| crystal | symmetry | case | functional | remark | result |
|---|---|---|---|---|---|
| cubic VMn | No. 221 | - | WC | - | density of states at the Fermi level 0.284 states/eV per atom; mean Fermi velocity 5.893 10⁵ m/s; shear modulus (Hill average) 131.1 GPa; Young's modulus (Hill average) 338.8 GPa; elastic constant C11 541.2 GPa; elastic constant C12 136.9 GPa |
| Ru3Rh2Al5 | P4/mmm | +2% biaxial strain in the (100) plane, other dimensions held | vdW-DF-cx | doubtful: the k-mesh, or the interpolation on it, may be too coarse | density of states at the Fermi level 0.583 states/eV per atom |
| hexagonal Ni6BPb2 | No. 189 | - | DFT (r2SCAN) | - | density of states at the Fermi level 0.491 states/eV per atom |
| Pb2TiRuO6 | Fm-3m | - | DFT (r2SCAN) | - | density of states at the Fermi level 0.238 states/eV per atom; spin polarisation near the Fermi level -100 %; largest spin moment on one atom 1.127 μB |
| monoclinic ordered Hf0.6Zr0.4N | No. 12 | -2.4% uniaxial strain along [001] | LAK | - | density of states at the Fermi level 0.280 states/eV per atom |
| tetragonal ZrNbN2 | No. 141 | +3% biaxial strain in the (001) plane, other dimensions held | WC | - | density of states at the Fermi level 0.479 states/eV per atom |
| hcp Pt | - | - | WC | doubtful | density of states at the Fermi level 1.651 states/eV per atom |
| trigonal ordered PbGe0.5Sn0.5 | No. 156 | at 4 GPa | revTPSS | doubtful | density of states at the Fermi level 0.209 states/eV per atom; mean Fermi velocity 5.299 10⁵ m/s |